Computed values

Within r2SCAN+rVV10, the reaction SiH3* + H* → SiH2* + H2(g) (elimination from an adsorbed fragment; the group's H leaves with the other site's H, and its Si atom bonds to that site) at an atom of a step's edge and a top atom bonded to it (Si-SiH3 and C-H) on stepped (000-1) surface of 4H-SiC (bilayer step height), all other surface sites capped by H (surface cell area 2.62 nm²) is found to have a new Si-C bond length in the product of 1.89 angstrom.